Simulation summary

crystal  space group  method  result
Cs3KZnSe3  P31c  HSE06  computed least direct gap 3.00 eV
KAg3S2  C2/m  r2SCAN  computed band gap 0.5 eV
SrSiTeO6  P312  r2SCAN  computed band gap 4.3 eV
V4C2N  R-3m  r2SCAN  formation energy -0.8 eV per atom
GaSbO4 (gallium antimonate)  I41md  HSEsol  computed band gap 3.1 eV
CsFeWO5  C2221  PBE  density 3.88 g/cm³; energy above competing phases -13 meV/atom; cohesive energy 5.63 eV/atom
EuCd(CO3)2  R-3  r2SCAN+U, with Eu²⁺ and U = 5 eV  position of the lowest empty 4f level by r2SCAN+U 12.6 eV; position of the highest filled 4f level by r2SCAN+U 2.0 eV
Cu3PSeS3  Pmn21  HSE06  volume 18 Å³ per atom